DFT results

Ge2NbZr2 [P4/mbm, tetragonal] by r2SCAN => shear modulus μ 97 GPa, E 240 GPa
BBeW2 [Amm2, orthorhombic] by r2SCAN => shear modulus μ 219 GPa, E 533 GPa
PdSc7Hf16N16 [Fmmm] by PBEsol => shear modulus μ 94 GPa, E 240 GPa
filled skutterudite BaGe12Pt4 by r²SCAN+rVV10 => shear modulus μ 18 GPa, E 51 GPa
Ni4ScZn [F-43m, cubic] by r2SCAN => shear modulus μ 75 GPa, E 197 GPa
CsNdO2 [P63/mmc, hexagonal] by r2SCAN => shear modulus μ 37 GPa, E 95 GPa
SnSi7 [P-43m] by r2SCAN => shear modulus μ 60 GPa, E 145 GPa
Sc3SiN2 [P63/mmc] by r²SCAN+rVV10 => shear modulus μ 116 GPa, E 279 GPa
antiperovskite CNi3Zn by r2SCAN => shear modulus μ 62 GPa, E 169 GPa
FeGa7Mo8O32 [Fmm2, orthorhombic] by r²SCAN+U => shear modulus μ 103 GPa, E 267 GPa
Pd7Se16W [R-3, rhombohedral] by r²SCAN+rVV10 => shear modulus μ 28 GPa, E 78 GPa
Bi2Ca2Te5 [P-3m1, trigonal] by r²SCAN+rVV10 => shear modulus μ 20 GPa, E 51 GPa
Li3O6TiV2 [C2/m, monoclinic] by r2SCAN => shear modulus μ 83 GPa, E 206 GPa
Ca6Pd5 [Immm] by r2SCAN => shear modulus μ 22 GPa, E 58 GPa
Ti3TaN4 [Pm-3m] by r2SCAN => shear modulus μ 195 GPa, E 485 GPa
8H-Ba2CrO6Ta by r2SCAN => shear modulus μ 94 GPa, E 235 GPa
Mg2Sb2Zn [P3m1, trigonal] by r2SCAN => shear modulus μ 21 GPa, E 54 GPa
CrSi15Zr48 [P1, triclinic] by LDA => shear modulus μ 55 GPa, E 144 GPa
Ge2NiY [Cmcm, orthorhombic] by PBEsol => shear modulus μ 47 GPa, E 124 GPa
Cd3Cl8Li2 [C2/m, monoclinic] by r²SCAN+rVV10 => shear modulus μ 11 GPa, E 29 GPa
CaO6Pt3 [Cmmm, orthorhombic] by r2SCAN => shear modulus μ 73 GPa, E 195 GPa
C3ReY3 [Cmcm, orthorhombic] by r²SCAN+rVV10 => shear modulus μ 75 GPa, E 189 GPa
La2Pt3Si [Pmm2, orthorhombic] by r2SCAN => shear modulus μ 25 GPa, E 70 GPa
pyrite-type CdSe2 [Pa-3] by r²SCAN+rVV10 => shear modulus μ 23 GPa, E 60 GPa
Bi7MoO28Si8 [P1, triclinic] by r2SCAN => shear modulus μ 46 GPa, E 119 GPa
ZrO2 [Pca21] by r2SCAN => shear modulus μ 107 GPa, E 273 GPa; vs experimental value: ZrO2 (phase not stated): shear modulus 95 GPa (ceramic, 298 K, dense, CaO-stabilised), Young's modulus 200 GPa (structural ceramic)
N2ScZr [R-3m, rhombohedral] by r2SCAN => shear modulus μ 174 GPa, E 419 GPa
T2-phase NaNbO3 by r2SCAN => shear modulus μ 112 GPa, E 269 GPa
C2LiN4Sc [Pbcn, orthorhombic] by r²SCAN+rVV10 => shear modulus μ 21 GPa, E 57 GPa
Nb5S2 [I4/mmm, tetragonal] by r²SCAN+rVV10 => shear modulus μ 37 GPa, E 99 GPa
Mg3Si4O10(OH)2 [P-1] by r²SCAN+rVV10 => shear modulus μ 35 GPa, E 87 GPa
AgNd5Te4 [Immm, orthorhombic] by r2SCAN => shear modulus μ 28 GPa, E 72 GPa